Formula & System & Functional & Remark & Result \\
\hline
amorphous Ta$_{2}$O$_{5}$ network & reaction Ta-O + CH3OH → Ta-OCH3 + H-O of one molecule with one Ta-O bond, single typical site: bond length 2.03 Å, Ta under attack with 6 O neighbors, departing O with 3 Ta neighbors and angles to the bond of 130° and 135° & r²SCAN on r²SCAN+rVV10 geometries & the same calculation in r2SCAN+rVV10 missed its lab check on reaction energies; a learned potential made the glass; other bonds change too; the search is unsure in glasses with a metal; the attacked bond doesn't fully break & E(product) − E(empty glass) − E(free molecule) 1.55 eV \\
bimolecular surface step from Al(CH$_{3}$CH(CH$_{2}$)CH$_{3}$)2* + Ti(CH$_{3}$)Cl$_{3}$* to Al(CH$_{3}$CH(CH$_{2}$)CH$_{3}$)2Cl* + Ti(CH$_{3}$)Cl$_{2}$* on Al$_{3}$Ti(110) terminated by Al atoms & - & optB88-vdW//rev-vdW-DF2 & this method puts whole depositions too far uphill & ΔE$_{rxn}$ (species adsorbed separately) 0.32 eV \\
α-Al$_{2}$O$_{3}$(0001) hydroxylated to 15.3 bridging OH/nm² & reaction O-H* + (O)2SiH(NMe2)* → (O)3SiH* + HNMe2 (later ligand exchange; following O-H* + SiH(NMe2)3 → O-SiH(NMe2)2* + HNMe2 and then O-H* + O-SiH(NMe2)2* → (O)2SiH(NMe2)* + HNMe2; the grafted Si is bonded to two O of the surface), simulation box cross-sectional area: 1.37 nm2 & RPBE//r²SCAN+rVV10 & not checked against measurements; the by-product is still bonded & energy of reaction to the adsorbed products, without desorption -0.06 eV; desorption energy of the gaseous byproduct -0.30 eV \\
reaction C5H6* → C5H5* + H* on the Rh(100) surface & - & r²SCAN+rVV10//rev-vdW-DF2 & not checked against measurements & ΔE$_{rxn}$ (species adsorbed separately) -0.81 eV \\
silanol-terminated SiO$_{2}$(101) in the α-cristobalite structure, α$_{OH}$ = 4.9 OH/nm² (single silanols only) & reaction O-Ta(NMe2)4* + O → O-Ta(NMe2)3(NMeCH2)* + OH (hydrogen abstraction by a radical; following O-H* + Ta(NMe2)5 → O-Ta(NMe2)4* + HNMe2; the grafted Ta is bonded to one O of the surface), slab model with a 1.63 nm² lateral cell & RPBE//r²SCAN+rVV10 & not checked against measurements; other bonds change too & E(separated products) − E(separated reactants) -1.02 eV \\
the reaction hfac* → CF2C(O)CHC(CF3)O* + F* on Al/Cu-terminated η2-CuAl(001) (axes b < c < a) & hfac: hexafluoroacetylacetonate & optB88-vdW//rev-vdW-DF2 & not checked against measurements & ΔE$_{rxn}$ (species adsorbed separately) -1.96 eV \\
Hf(HF)(NH)F* formation from Hf(NH$_{2}$)F$_{2}$* on Hf/N-terminated HfN(100) & - & r²SCAN+rVV10//rev-vdW-DF2 & this method puts whole depositions too far uphill & ΔE$_{rxn}$ (species adsorbed separately) 2.16 eV \\
decomposition of adsorbed OCHCC(O)O to adsorbed CC(O)O and adsorbed HCO on the Ir(100) surface & - & rev-vdW-DF2 & not checked against measurements & ΔE$_{rxn}$ (species adsorbed separately) 0.16 eV \\
β-Si$_{3}$N$_{4}$(0001) slab with 6.0 NH$_{2}$ and 6.0 NH surface sites per nm² & reaction N-SiH2(NHtBu)* + N → N-SiH(NHtBu)* + NH (hydrogen abstraction by a radical; following N-H* + SiH2(NHtBu)2 → N-SiH2(NHtBu)* + tBuNH2; the grafted Si is bonded to one NH of the surface), simulation box cross-sectional area: 1.50 nm2 & r²SCAN+rVV10 & not checked against measurements & net energy change from isolated reactants to isolated products 0.36 eV; net energy change from isolated reactants to isolated products at the most favorable site examined 0.29 eV; energy change on going from infinitely separated reactants to surface-bound products, before any desorb 0.08 eV; desorption energy of the gaseous byproduct 0.28 eV \\
step CH$_{3}$OH* → CH$_{2}$OH* + H* on p-cymene-precovered Ru(0001) (0.6 p-cymene/nm²) & 1.59 nm² cell, cymene: p-cymene & RPBE//rev-vdW-DF2 & not checked against measurements & ΔE$_{rxn}$ (species adsorbed separately) 0.09 eV \\
Si(100)-(2×1), with one H on each dimer atom & etch step (*Si)2(*SiH)SiH + H(g) → (*Si)(*SiH)SiH2 + *Si• (H• breaking the Si-Si back bond; biaxially strained by +2%), 1.23 nm² cell & HSE06-D3(BJ)//r²SCAN+rVV10 with a ωB97M-V cluster correction & not checked against measurements & ΔE$_{rxn}$ from isolated reactants to product -1.04 eV \\
*CF$_{3}$ → *CF$_{2}$ + *F over Pt(111) & - & r²SCAN+rVV10//rev-vdW-DF2 & not checked against measurements & ΔE$_{rxn}$ (species adsorbed separately) 0.61 eV \\
Si0.5Ge0.5(100)-(2×1), with one H on each dimer atom & etch step (*Si)Ge(OH)3 + H2O(g) + H2O(g) → *SiH + Ge(OH)4(g) + H2O(g) (H2O breaking the last Ge-Si back bond, with a second H2O as the proton's relay; once the site has reacted with 2 H2O), at the Ge that starts bonded to O at 1.78, O at 1.79, O at 1.80 and Si at 2.39 Å, whose 2.39 Å bond breaks, 1.22 nm² cell & HSE06-D3(BJ)//r²SCAN+rVV10 & not checked against measurements; may include the relief of strain in an etched pit; one random arrangement of the alloy & net energy change from isolated reactants to isolated products 0.27 eV; final-state energy relative to the separated reactants (products still adsorbed) -0.68 eV; ΔE for desorbing both volatile reaction products 0.95 eV \\
reaction Ni(EtCp)2* → Ni(cyclo[C(CHCH3)CHCHCHCH])(EtCp)* + H* on Al-terminated NiAl(100) & - & rev-vdW-DF2 & this method puts whole depositions too far uphill; a bond is so stretched that an adsorbate may be little more than its pieces & ΔE$_{rxn}$ (species adsorbed separately) -3.11 eV \\
reaction SiH$_{3}$Cl* → SiH$_{3}$* + Cl* on Ru/Si-terminated CsCl-type RuSi(110) precovered with 14.4 Si per nm² & slab area 0.97 × 10⁻¹⁴ cm² per cell & r²SCAN+rVV10//rev-vdW-DF2 & not checked against measurements; the surface itself rearranges & ΔE$_{rxn}$ (species adsorbed separately) -0.48 eV \\
amorphous Ta$_{3}$N$_{5}$ network & reaction Ta-N + H2 → Ta-H + H-N of one molecule with one Ta-N bond, one scissile bond of 2.2 Å chosen for a low-energy transition state and product, 6 N around the attacked Ta, 3 Ta around the leaving N at 94° and 172° to the scissile bond & rev-vdW-DF2 on r²SCAN+rVV10 geometries & the same calculation in r2SCAN+rVV10 missed its lab check on reaction energies; a learned potential made the glass; other bonds change too; the search is unsure in glasses with a metal; the attacked bond doesn't fully break & E(product) − E(empty glass) − E(free molecule) -0.26 eV \\
formation of Me-amd* and Si* from SiC(CH$_{3}$)(NCH$_{3}$)$_{2}$* on the (111) surface of nickel & Me-amd: N,N'-dimethylacetamidinate & RPBE//rev-vdW-DF2 & not checked against measurements & ΔE$_{rxn}$ (species adsorbed separately) -1.74 eV \\
reaction AlH(CH3)2Cl* + RuCl3* → Ru(CH3)Cl3* + AlH(CH3)Cl* on the Al/Ru-terminated RuAl(110) surface & - & RPBE//rev-vdW-DF2 & this method puts whole depositions too far uphill & ΔE$_{rxn}$ (species adsorbed separately) -1.38 eV \\
AlN(10-10), with one NH2 on each top Al and one H on each top N & reaction N-H* + N-Ta(NH2)4* → (N)2Ta(NH2)3* + NH3 (condensation; following N-H* + TaCl5 → N-TaCl4* + HCl and then N-TaCl4* + NH3 → N-TaCl3(NH2)* + HCl and then N-TaCl3(NH2)* + NH3 → N-TaCl2(NH2)2* + HCl and then N-TaCl2(NH2)2* + NH3 → N-TaCl(NH2)3* + HCl and then N-TaCl(NH2)3* + NH3 → N-Ta(NH2)4* + HCl; the grafted Ta is bonded to one N of the surface), 0.93 nm² cell & r²SCAN+rVV10 & not checked against measurements; a surface group had already gained or lost an atom, unlike in the equation; the initial surface has a lower form; the starting fragment isn't quite the equation's & reaction energy to the separated products 1.05 eV; reaction energy to separated products at the most favorable site found 0.16 eV; pre-desorption reaction energy (to adsorbed products) 0.00 eV \\
elementary reaction Al(CH$_{3}$)$_{3}$(ads) + ZrF$_{4}$(ads) → Al(CH$_{3}$)$_{3}$F(ads) + ZrF$_{3}$(ads) on the Al-terminated (110) surface of ZrAl$_{3}$ (D0_23) & - & rev-vdW-DF2 & this method puts whole depositions too far uphill & ΔE$_{rxn}$ (species adsorbed separately) 0.99 eV \\
reaction SiHCl$_{3}$* → SiHCl$_{2}$* + Cl* on Ni/Si-terminated NiSi(111) precovered with 6.9 Cl per nm² & slab area 1.16 × 10⁻¹⁴ cm² per cell & rev-vdW-DF2 & not checked against measurements; the layer rearranges into a higher form than its reference, and a lower one may exist & ΔE$_{rxn}$ (species adsorbed separately) 0.28 eV \\
H-terminated 2×1 surface of 3C-SiC(001) & reaction H(g) + H* → H2(g) (abstraction by a radical) at a surface Si atom, slab model with a 1.52 nm² lateral cell & rev-vdW-DF2//r²SCAN+rVV10 & not checked against measurements & E(separated products) − E(separated reactants) -1.06 eV; reaction energy excluding product desorption (separated reactants to adsorbed products) -1.10 eV; desorption energy E$_{des}$ (gaseous product) 0.04 eV \\
the reaction SiF3CH3* → CH3* + SiF3* on Si-terminated HfSi(210) (axes b < c < a) & - & r²SCAN+rVV10//rev-vdW-DF2 & not checked against measurements & ΔE$_{rxn}$ (species adsorbed separately) 0.28 eV \\
Ge(111) with one H on each top Ge atom & etch step (*Ge)SiF3 + F(g) → *Ge• + SiF4(g) (F• breaking the last Si-Ge back bond, from the Si side), periodic surface cell, 1.25 nm² in area & RPBE//r²SCAN+rVV10 & not checked against measurements; its electronic state is in doubt & energy of reaction between the separated reactants and the separated products -4.42 eV; E(adsorbed products) − E(separated reactants) -4.36 eV; desorption energy of the product molecule -0.06 eV \\